{"compound": "KYGeSe3", "space_group": "P21/m", "method": "HSE", "theoretical VBM–CBM gap [eV]": 1.50}
{"compound": "Tb5O4(SeO3)2Cl3", "space_group": "C2/m, monoclinic", "method": "HSE", "remark": "4f levels left out", "theoretical VBM–CBM gap [eV]": 5.39}